Calculated properties

1. SiClN(CH3)2 adsorbed on the NiSi (010) facet terminated by nickel and silicon (b axis shortest, c axis longest): rev-vdW-DF2 shortest adsorbate-to-substrate N–Si bond distance 1.95 Å, shortest adsorbate-to-substrate Si–Ni bond distance 2.25 Å, minimum Si-Si bond length between adsorbate and surface 2.37 Å, d_max(C-N) within the adsorbate 1.50 Å, nitrogen–silicon bond length in the adsorbate 1.94 Å, silicon–chlorine bond length in the adsorbate 2.11 Å